Formula & Symmetry & System & Theory & Remark & Result \\
\hline
monoclinic Hg2S3SeZn2 & C2 & - & DFT (PBEsol) & - & formation energy -0.49 eV atom⁻¹ \\
orthorhombic titanium triselenide & Cmcm & on the lattice of TiS3 & rev-vdW-DF2 & - & mean density of states in a window of roughly ±0.2 eV centred on EF 0.281 states/eV per atom \\
SrPbTi2SnO8 & Cm & - & HSE06 hybrid DFT & - & formation energy -2.52 eV atom⁻¹ \\
cubic Ag2AlLi & Fm-3m & - & HSE06 hybrid DFT & - & mean density of states in a window of roughly ±0.2 eV centred on EF 0.242 states/eV per atom; avg. Fermi velocity vF 13.72 10⁵ m/s \\
tetragonal CuInPd2 & I4/mmm & - & HSE06 hybrid DFT & - & mean density of states in a window of roughly ±0.4 eV centred on EF 0.205 states/eV per atom \\
trigonal GeKP & P3m1 & - & DFT-LDA & without LO-TO splitting & highest optical phonon frequency at Γ 355 1/cm \\
orthorhombic HfN4NbZr2 & Pmmm & - & SevenNet-0 (machine-learned potential) & - & formation energy -1.56 eV atom⁻¹ \\
trigonal Be3Mg5S6Se2 & P3m1 & - & M06-SX & - & electron effective mass m* 0.44 m₀ \\
monoclinic AlGa2K3O6 & C2/m & - & DFT (PBEsol) & - & crystallographic density Dx 4.476 g/cc; mean nearest-neighbour distance 2.143 angstrom; length of lattice vector a 5.224 angstrom; unit cell dimension b 9.049 angstrom; unit-cell parameter c 6.210 angstrom; interaxial angle β in the conventional cell 106.3 ° \\
trigonal Cl6MgTlY & P312 & - & HSE06 hybrid DFT & - & computed minimum direct band gap 5.812 eV; orientationally averaged effective hole mass (harmonic average) 0.790 m₀; modulus of rigidity (Hill average) 7.06 GPa; E_VRH 18.59 GPa; elastic tensor component C11 37.21 GPa; elastic tensor component C12 18.18 GPa \\
trigonal Na6OTe2 & P-3m1 & - & PBEsol+D3(BJ) & - & one-third of the trace of the high-frequency dielectric tensor 5.082; long-wavelength index of refraction (isotropic average) 2.254; birefringence Δn (ne − no) 0.045 \\
orthorhombic O2PbTiZr & Cmcm & - & r2SCAN meta-GGA & - & mean density of states in a window of roughly ±0.2 eV centred on EF 0.443 states/eV per atom; spin polarization P close to the Fermi level 66.49 %; maximum local spin moment 0.881 μ_B \\
orthorhombic As2In3Sb & Imm2 & - & HSE06 hybrid DFT & - & computed band gap 0.16 eV \\
InGa2P2As & I-4m2 & +3.6% biaxial strain in the (001) plane & optB88-vdW & - & volume 24.4 Å^3/atom \\
orthorhombic B2FeV & Amm2 & at 10 GPa & SOGGA11 & - & net magnetization 0.40 μ_B/atom \\
monoclinic As2BaHfO8 & C2/m & at 4 GPa & DFT (PBEsol) & - & volume 14.5 Å^3/atom \\